DFT results

Within HISS, a Ga dangling bond (backed by three N) with added NH2 near the interface of SiO2 on the polar faces of GaN (0.6 Å into the GaN from interface 1, the Ga face, (0001), of GaN against SiO2) (remark: one site in one model; the site was built around H, so may be tight; a lower structure may be missing; the passivant also bonds to other atoms; its depth differs with its charge; not checked against measurements) is found to have a ΔE of passivation with N$_2$ and H$_2$ molecular references at E$_F$ = E$_{midgap}$(GaN), negative = exothermic of -1.13 eV and a passivation energy ΔE$_{pass}$ with NH$_3$ as precursor and 1/2 H$_2$ as by-product (negative = exothermic), E$_F$ at midgap of GaN of 0.09 eV.